formula & space group & theory & result \\
\hline
trigonal CaMn2N2 & P-3m1, No. 164 & r²SCAN & bulk modulus 115 GPa \\
triclinic Cu3AlGeS5 & P1, No. 1 & r²SCAN & formation energy -0.62 eV per atom \\
cubic Cs4B6Bi5Sb6 & F23, No. 196 & r²SCAN & electronic permittivity behind the polarons 6.86 \\
cubic MgNiO2 & Fd-3m, No. 227 & r2SCAN+U & net magnetic moment 0.50 μB per atom \\